Computed values

Crystal, System, Method, Remark, Binding energy (positive if bound) relative to interstitial H 5.3 Å into the GaN (Fermi level at the CBM of GaN) [eV]
N vacancy with added H near the interface of pseudomorphic Al0.25Ga0.75N on GaN(0001), "1.6 Å into the GaN from interface 1, the Ga face, (0001), of GaN against Al0.25Ga0.75N", HSE, one site in one model; not checked against measurements, 1.73